Calculated properties

Calculations on KIn<sub>2</sub>VN<sub>4</sub> [P3<sub>1</sub>21] with DFT-r2SCAN yield a calculated energy band gap of 1.71 eV.
With r2SCAN+D4, we obtain for TaMoTe<sub>4</sub> [Pmma] a degree of elongation of the equilibrium particle shape of 1.09, a fraction of the Wulff shape covered by the predominant {hkl} family of 59 % and a Wulff-shape surface energy Σγ_hkl A<sub>hkl</sub>/ΣA_hkl of 0.35 J/m².
With GW (G₀W₀@r2SCAN), we obtain for Hf3TiSi4O16 [P-4m2] a calculated energy band gap of 4.80 eV.
With DFT-r2SCAN, we obtain for a neutral vacancy on the N sublattice (V<sub>N</sub>) in TiRe<sub>5</sub>N<sub>3</sub> [P6<sub>3</sub>mc] (N-rich chemical potentials) an E<sub>form</sub> of 0.76 eV.
Calculations on Cu<sub>4</sub>Mg<sub>4</sub>NiO<sub>9</sub> [C2/m] with DFT-HSE06 yield a V/N of 9.6 Å^3/atom.
Calculations on zinc-blende BeTe with G0W0 with spin-orbit coupling yield a calculated energy band gap of 2.97 eV. As measured, BeTe (F-43m) has a band gap of 2.8 eV (zinc blende, 300 K, indirect, optical reflection).
With DFT-r2SCAN, we obtain for GdIr3Sn2 [P6mm] (remark: the magnetic order is undecided) a magnetization M of 0.00 μB/atom.
With DFT-r2SCAN, we obtain for MgFeIr<sub>2</sub> [Fm-3m] a formation enthalpy of -0.30 eV per atom.
With DFT-r2SCAN, we obtain for NbMoO<sub>4</sub> [I4<sub>1</sub>md] a largest local moment of 0.50 μ_B, a saturation magnetization of 0.00 T, an abs(P(E<sub>F</sub>)) of 0.00 % and an E(lowest non-FM order) − E(FM) of -20 meV per magnetic atom.
Calculations on CaCdZnAs<sub>2</sub> [P3m1] with DFT-r2SCAN yield a hydrogenic donor binding energy of 4.1 meV, a hydrogenic donor radius of 79.5 Å and a static permittivity ε<sub>s</sub> in the screened Coulomb potential of a point charge of 21.9.
With r2SCAN+rVV10, we obtain for HfTe<sub>4</sub> [P4/nbm] a formation enthalpy of -0.53 eV per atom.
Calculations on KBa<sub>2</sub>O(PO<sub>4</sub>) [I4/mcm] with r2SCAN+U, at the ground state's structure yield a Ce(III) 5d level depth below E<sub>C</sub> (est.) of 0.99 eV.
With r2SCAN+rVV10, we obtain for the (110) surface of LiMgBeAlTe4 [I-4] (against: water) (remark: from the mean of two faces 0.3 eV apart; about 0.5 eV less on a face of like energy) an ionisation energy I at the semilocal level of 5.79 eV and an electron affinity (semilocal DFT) of 3.22 eV.
With r2SCAN+U, we obtain for Sc4V3SiO16 [C222] a bulk modulus B of 164 GPa.
With DFT-r2SCAN, we obtain for LaRhZnSi<sub>2</sub> [I-4m2] an elastic shear modulus of 62 GPa and a modulus of elasticity in tension of 160 GPa.
With r2SCAN+rVV10, we obtain for the (110) facet of CsOsO<sub>4</sub> [Pbcn] (remark: perhaps lowered by a distortion) a surface formation energy of 0.19 J/m².